formula, system, theory, remark, result
α-quartz SiO2(10-10) covered with vicinal silanols at a density of 7.6 nm⁻², "band of the O-H stretch of OH bonded to Si (one mode per cell) at the reacting site after the step O-H* + HfCl4 → O-HfCl3* + HCl, 1.3 nm² per periodic cell", DFT (PBEsol), the product may have lower forms, d_avg of the bonds involved in the stretching mode 0.974 Å
a-HfO2 (6.7 OH/nm²), "Cl atom (in Cl3Zr; bonded to Zr; one of 2 alike) of the adsorbed product of the step O-H* + ZrCl4 → O-ZrCl3* + HCl, adsorbed at a surface density of 0.84 × 10¹⁴ per cm²", r²SCAN+rVV10, "one small patch, and a learned potential made the glass; the product may have lower forms", bonded Cl–Zr distance 2.37 Å; vertical offset Δz from the highest non-H atom of the pre-adsorption surface 2.6 Å